First-principles data

crystal & system & theory & remark & C_Q (e²qQ/h) of ¹⁷O [MHz] & quadrupolar asymmetry \\
\hline
amorphous InGaZnO4 of low density (5.53 g/cm³) & O atom (bonded to 3 In and 1 Ga; to 2 In and 2 Ga without the defect; 3.97 Å from the defect) at interstitial H (charge +1; as a hydroxyl; nearest metals In at 2.6 Å, In at 2.7 Å, Zn at 2.8 Å, Zn at 3.0 Å and In at 3.1 Å) & r2SCAN meta-GGA & such values missed their lab check; a learned potential made the glass & 2.70 & 0.54 \\